First-principles data

Crystal, Symmetry, System, Functional, Nearest-neighbor distance averaged over all atoms [Å], Slab thickness between the outermost nuclei [Å], Shortest interatomic distance [Å]
In4GaP5(100) surface, No. 44, 8.2 Å thick film, PBEsol, 2.451, 6.785, 2.322